Calculated properties

Crystal, Symmetry, System, Functional, Remark, Surface energy [J m-2]
BaRh5P2, Immm, (103) face, r2SCAN meta-GGA, -, 1.30
Ni27GaSi26, Pm-3m, "(110) face, spin-paired calculation", r2SCAN meta-GGA, -, 0.55
Ir32In15B32P, C2/m, (021) face, r2SCAN meta-GGA, -, 1.54
RbCuTe2, P4/nmm, (111) face, r²SCAN+rVV10, -, 0.39
Fe7Co4Ga, P-1, (101) face, r2SCAN meta-GGA, -, 2.42
LaMg3, Fm-3m, (110) face, r²SCAN+rVV10, -, 1.02
AgCu7P8N16, I-4, (101) face, DFT (PBEsol), may be polar, 1.63
MgB7, Imma, (011) face, r2SCAN meta-GGA, -, 2.78